We ran r2SCAN+rVV10 on MoSe2 (3 ML, layer sequence AbA BcB AbA) (planes listed from the bottom, A/B/C for anions, vertical displacement field given as D/ε0, positive values point upward, coordinates frozen, lower vacuum potential subtracted from upper, not counting the external field's own drop) (remark: not checked against measurements) and found that its electrostatic potential step Δφ at -2 V/nm is -3347.0 mV, its electrostatic potential step Δφ at -1 V/nm is -1673.5 mV, its electrostatic potential step Δφ at -0.4 V/nm is -669.4 mV, its electrostatic potential step Δφ at 0 V/nm is 0.0 mV, its electrostatic potential step Δφ at 0.4 V/nm is 669.4 mV and its electrostatic potential step Δφ at 1 V/nm is 1673.5 mV. We ran rev-vdW-DF2 on parallel bilayer InSe with AbbA BccB stacking (planes listed from the bottom, A/B/C for anions, vertical displacement field given as D/ε0, positive values point upward, coordinates frozen, lower vacuum potential subtracted from upper, not counting the external field's own drop) (remark: not checked against measurements) and found that its electrostatic potential step Δφ at -2 V/nm is -2977.7 mV, its electrostatic potential step Δφ at -1 V/nm is -1493.2 mV, its electrostatic potential step Δφ at -0.4 V/nm is -603.0 mV, its electrostatic potential step Δφ at 0 V/nm is -9.4 mV, its electrostatic potential step Δφ at 0.4 V/nm is 584.1 mV and its electrostatic potential step Δφ at 1 V/nm is 1474.3 mV. We ran r2SCAN+rVV10 on an R-type BN homobilayer with Ab Bc stacking (planes listed from the bottom, A/B/C for anions, vertical displacement field given as D/ε0, positive values point upward, coordinates frozen, lower vacuum potential subtracted from upper, not counting the external field's own drop) (remark: not checked against measurements) and found that its electrostatic potential step Δφ at -2 V/nm is -709.3 mV, its electrostatic potential step Δφ at -1 V/nm is -297.1 mV, its electrostatic potential step Δφ at -0.4 V/nm is -49.9 mV, its electrostatic potential step Δφ at 0 V/nm is 115.1 mV, its electrostatic potential step Δφ at 0.4 V/nm is 280.0 mV and its electrostatic potential step Δφ at 1 V/nm is 527.5 mV. We ran HSE06 on r2SCAN+rVV10 geometries on an AbBcA BaCcB-stacked α-In2Se3 bilayer with the fourfold-coordinated sides facing outward (planes listed from the bottom, A/B/C for anions, vertical displacement field given as D/ε0, positive values point upward, coordinates frozen, lower vacuum potential subtracted from upper, not counting the external field's own drop) (remark: not checked against measurements) and found that its electrostatic potential step Δφ at -2 V/nm is -3341.0 mV, its electrostatic potential step Δφ at 0 V/nm is 13.2 mV and its electrostatic potential step Δφ at 2 V/nm is 3367.6 mV. We ran rev-vdW-DF2 on a 4-monolayer WSe2 film in the AbA/BcB/CaC/AbA configuration (planes listed from the bottom, A/B/C for anions, vertical displacement field given as D/ε0, positive values point upward, coordinates frozen, lower vacuum potential subtracted from upper, not counting the external field's own drop) (remark: not checked against measurements) and found that its electrostatic potential step Δφ at -2 V/nm is -4706.0 mV, its electrostatic potential step Δφ at -1 V/nm is -2428.8 mV, its electrostatic potential step Δφ at -0.4 V/nm is -1067.9 mV, its electrostatic potential step Δφ at 0 V/nm is -160.5 mV, its electrostatic potential step Δφ at 0.4 V/nm is 746.9 mV and its electrostatic potential step Δφ at 1 V/nm is 2107.8 mV.